Compound  Space group  Case  Theory  Remark  Result  measured
NbGaBa2O6  I4/mmm  at the lattice parameters of Sr2GaNbO6  DFT-HSE06  -  lowest zone-center optical phonon frequency (negative if imaginary) 143.4 cm⁻¹  -
Ca4AsTe2Cl  I4/mmm  -  DFT-r2SCAN  -  ΔEf -1.90 eV per atom  -
Sn3CSi6  Cm  -  LAK  doubtful: it includes the strain energy of another functional's geometry  mixing energy relative to Sn2Si3 and C2Si3 in the Cm structure -21.44 meV atom⁻¹  -
Cu3SrBa2O6  C2/m  (100)-plane biaxial strain: +0.8%  DFT-r2SCAN  doubtful: the average over energy may be far from the value at the Fermi level itself, and can even change the other way  density of states N(E) averaged over approximately EF ± 0.4 eV 0.203 states/eV per atom  -
Bi2MgSrRb2  P-4m2  at the lattice parameters of Cs2SrMgBi2  PBE0  -  lowest zone-center optical phonon frequency (negative if imaginary) 41.29 cm⁻¹  -
NiCo3V2  Cmmm  2.5 GPa  PET-OMat-S (machine-learned potential)  -  lowest zone-center optical phonon frequency (negative if imaginary) 136.7 cm⁻¹  -
RhVTaTi  F-43m  -  DFT (LDA)  -  density of states N(E) averaged over approximately EF ± 0.2 eV 0.921 states/eV per atom; avg. Fermi velocity vF 2.896 10⁵ m/s  -
Sn3PtBa  I4mm  at the lattice parameters of BaPtGe3  DFT-r2SCAN  -  bulk resistivity at room temperature 14.7 micro-ohm cm  -
ordered K0.5Li0.5InSe2  I-4  -  DFT-PBEsol  -  K0 21 GPa  -
Mn2CoAl  F-43m  +1% uniaxial strain along [001], other dimensions held  HLE17  -  magnetic moment per atom 2.07 Bohr magnetons per atom  unstrained Mn2CoAl (inverse Heusler, F-43m): saturation moment per atom = 0.5 μB
Ru2Nb  Immm  -  DFT-r2SCAN  -  atomic volume 15.0 Å³ per atom  -
AlMn2Ge  I4mm  uniaxial [110] strain of +2%  AM05  doubtful: the average over energy may be far from the value at the Fermi level itself, and can even change the other way  density of states N(E) averaged over approximately EF ± 0.2 eV 0.644 states/eV per atom  -
scheelite-type strontium molybdate  -  (001)-plane biaxial strain: +0.75%  DFT-r2SCAN  -  theoretical min. direct gap 4.156 eV  -
GaBAs2  P3m1  (0001)-plane biaxial strain: -1.2%  DFT-PBEsol  -  atomic volume 17.6 Å³ per atom  -
HgHfS2  R-3m  -  PET-OMAD-S (machine-learned potential)  -  ΔEf -1.14 eV per atom  -
Ga3BP3Sb  Amm2  at the lattice parameters of Al3BP3Sb  DFT-r2SCAN  doubtful  mean high-frequency relative permittivity 10.70; directionally averaged long-wavelength refractive index 3.272  -